near-interface O vacancy in the nitrided SiO₂/4H-SiC system on the polar (0001) and (000-1) faces, 0.6 Å into the amorphous SiO2 from interface 2, the C face, (000-1), of 4H-SiC against nitrided SiO2, total charge +1, reaction: among the atoms of Si-H-C, a step that breaks C-H and forms C-Si and O-H by HISS (remark: one path at one site in one model; a more direct path may be much lower; not checked against measurements) → forward reaction barrier 1.60 eV
a Si dangling bond (backed by three O) near the interface of SiO2 on Si0.75Ge0.25(001) strained to Si, 3.6 Å into the amorphous SiO2 from interface 2, total charge +1, reaction: Si-H → bare Si + H on a nearby anion by r²SCAN (remark: one path at one site in one model; a carrier stays in the bands, so the reacting atoms have another charge; the same calculation in HSE06 missed its lab check) → forward reaction barrier 3.72 eV, activation energy of the reverse reaction 1.09 eV, ΔE = E_final − E_initial 2.62 eV